r2SCAN+rVV10 predicts that rhombohedral K3Tm3US8 (R-3m) (remark: 4f levels left out) has an energy above hull (E_hull) of 16 meV/atom, a ρ of 4.67 g/cc and a total magnetization excluding 4f moments of 0.00 μB per formula unit.